Crystal & Symmetry & System & Functional & Result \\
\hline
BaGe$_{4}$ & No. 139 & - & PBEsol & formation energy -0.30 eV per atom \\
molybdenum monophosphide & No. 187 & ε_[0001] = +1.6%, uniaxial & PBEsol & density of states within about 0.2 eV of the Fermi level 0.374 states/eV per atom; mean Fermi velocity 6.441 10⁵ m/s; energy relative to the unstrained cell 4.520 meV/atom; uniaxial stress, positive in tension 6.436 GPa \\